DFT results

With r²SCAN, we obtain for a Ga atom (bonded to 4 O; 2.49 Å from the defect) at an O vacancy holding two H (charge 0; as two H on metals; the missing O was bonded to 1 In and 2 Ga; nearest metals Ga at 1.8 Å, In at 2.1 Å, Ga at 2.9 Å, Ga at 3.0 Å and Ga at 3.3 Å) in amorphous In-Ga oxide (In:Ga = 1:1) (remark: not checked against measurements; a learned potential made the glass; includes a lasting rearrangement of the glass; with the core hole its sign may differ) an initial-state chemical shift of the Ga 1s binding energy from its mean in the defect-free film of 0.01 eV and an initial-state contribution to the Ga 1s binding energy shift, referenced to the same atom with no defect present of 0.19 eV. Calculations on the N–vacancy complex in Al (Fm-3m) (nearest neighbors of N: 4 Al) with PBEsol on rescaled r2SCAN geometries (remark: not checked against measurements; a site further from the vacancy may bind it more) yield a vacancy trapping energy of interstitial nitrogen neglecting zero-point energy (positive when trapping is favorable) of -0.04 eV and an E_b(N–vacancy) for interstitial N (positive = bound, incl. r²SCAN ZPE) of -0.04 eV.